Simulation summary

Calculations on Li4AuInGe2 (R-3m) with PBE yield a density of states within about 0.2 eV of the Fermi level of 0.311 states/eV per atom.
With PBE+D3(BJ), we obtain for Ta2SiS2 (R-3m) (-1% biaxial strain in the (0001) plane) a density of states within about 0.2 eV of the Fermi level of 0.381 states/eV per atom, an energy relative to the unstrained cell of 2.338 meV/atom and a mean in-plane stress, positive in tension of -1.976 GPa.